DFT results

| Compound | Symmetry | Case | Method | Volume [Å³ per atom] |
|---|---|---|---|---|
| AuScCl4 | C2/m | - | PBE+D3(BJ) | 26.1 |
| Sr2Pt5Zn5 | Amm2 | - | PET-OMAD-S (machine-learned potential) | 17.9 |
| In5PAs4 | I-4m2 | uniaxial strain ε = -1.5% along [110] | DFT (r2SCAN) | 27.8 |
| Ga3PAs2 | Imm2 | uniaxial strain ε = -2.25% along [001] | PET-OMAD-S (machine-learned potential) | 21.6 |